DFT results

When a surface Hf atom (bonded to 6 O, and to N of the adsorbate; 1.3 Å below the adsorbate-free surface's top heavy atom; one of 2 alike) beside the adsorbed product of the step SiMe3(NMe2) → SiMe3* + NMe2* on bare m-HfO2(-111) surface (at a coverage of 0.76/nm²) is calculated with r²SCAN ΔSCF on r²SCAN+rVV10 geometries (remark: its lab check passed, but had no case like this; its calibration, in a metal, may not carry over; the product may have lower forms; less sure for a transition metal in a compound), the Hf 4f7/2 core-electron binding energy (CEBE) from the adsorbate-free substrate's vacuum level on a scale anchored to one measured line is 21.48 eV.